| Formula | Symmetry | Case | Theory | Remark | Result |
|---|---|---|---|---|---|
| intermetallic NbNi3 | Pm-3n, No. 223 | - | HSE06 | - | mean density of states in a window of roughly ±0.2 eV centred on EF 0.494 states/eV per atom |
| intermetallic YPt2Cu | P4/mmm, No. 123 | keeping the YPt2Pd lattice | HSE06 | without LO-TO splitting | highest Γ-point phonon frequency 200 cm⁻¹ |